crystal & theory & log10 of the contact resistivity in Ω cm² \\
\hline
Si0.5Ge0.5 contacted by amorphous Ti0.50(Si,Ge)0.50 (sample 1) with Ga in place of Ge at site 4 of plane 4 (neighboring atoms: 2 Ge, 2 Si) & a tunnelling model on HSE06 + SOC & -9.31 \\
Sb substituting for Si in plane 3 (site 3, 4 Si neighbors) at the a-Ni0.50Si0.50/Si interface, sample 4 & a tunnelling model on HSE06 + SOC & -9.30 \\